Simulation summary

compound & case & functional & remark & harmonic vibrational frequency of the O-H stretch [cm⁻¹] & R_O-H [Å] & Bader charge of H [e] \\
\hline
a-InGaZnO4:H_i & charge -1, hydroxyl O bonded to In at 2.24, 2.28 and 2.40 Å, next O at 2.13 Å from H & DFT-r2SCAN & a learned potential made the glass; this method's wavenumbers just missed their lab check & 3599 & 0.973 & 0.58 \\